We ran r²SCAN on substitutional Hg on the Cd site in triclinic CdCu<sub>2</sub>GeSSe<sub>3</sub> in P1, #1 (1 of 5 replaced) and found that its substitutional energy is 1.00 eV. We ran HISS on a neutral In vacancy defect in a sheet of InTe (indium monotelluride) (periodic cell with 36 atoms) and found that its theoretical largest gap near E<sub>F</sub> is 1.408 eV, its cell spin magnetic moment is 1 Bohr magnetons and its maximum local spin moment is 0.086 Bohr magnetons. We ran HSE on a tetragonal Rb<sub>4</sub>OBr<sub>2</sub>(100) slab in I4/mmm, #139 (t<sub>film</sub> = 13.5 Å) and found that its VBM depth below vacuum is 2.96 eV. We ran r²SCAN+D3(BJ) on monoclinic Ga<sub>2</sub>SeS in Cm, #8 and found that its G<sub>H</sub> is 20.78 GPa, its polycrystalline Young's modulus (Hill) is 51.52 GPa, its energy of mixing ΔE<sub>mix</sub> (reference states: GaSe and GaS, both in space group R3m) is 4.962 meV/atom and its Poisson's ratio (Voigt–Reuss–Hill average) is 0.240. When a rhombohedral AlCu<sub>2</sub>Co<sub>2</sub>(10-11) slab in R-3m, #166 (t<sub>film</sub> = 6.6 Å) is calculated with GGA-PBEsol, the surface energy σ is 1.91 J/m². When a tetragonal AuNb<sub>2</sub>(100) slab in P4/nmm, #129 (t<sub>film</sub> = 10.1 Å) is calculated with r²SCAN, the DOS within ~0.2 eV of E<sub>F</sub> is 0.889 states/eV per atom. When an orthorhombic PdRhHf<sub>4</sub>(100) slab in Cmmm, #65 (t<sub>film</sub> = 6.9 Å) is calculated with HSE, the DOS within ~0.2 eV of E<sub>F</sub> is 0.636 states/eV per atom. We ran GGA-PBEsol on a monoclinic Ni<sub>2</sub>CoRu<sub>3</sub>(010) slab in Cm, #8 (t<sub>film</sub> = 6.5 Å) and found that its surface energy σ is 3.10 J/m². We ran r²SCAN on substitutional Cu on the Nb site in trigonal Nb<sub>2</sub>C (diniobium carbide) in P-3m1, #164 (1 of 18 replaced) and found that its DOS within ~0.4 eV of E<sub>F</sub> is 0.404 states/eV per atom. We ran DFT-LDA on the (110) surface of YAg2Al in Fm-3m (11.9 Å film) and found that its DOS within ~0.2 eV of E<sub>F</sub> is 0.531 states/eV per atom. When an orthorhombic Al<sub>5</sub>Ni<sub>2</sub>Co<sub>2</sub>Ru(010) slab in Amm2, #38 (t<sub>film</sub> = 4.0 Å) is calculated with r²SCAN (remark: doubtful: it includes the strain energy of another functional's geometry), the surface energy σ is 2.20 J/m². When a 2D sheet of monoclinic PtSnS<sub>3</sub>Se in Cm, #8 (2 ML) is calculated with r²SCAN-L, the theoretical E<sub>g</sub> is 1.47 eV.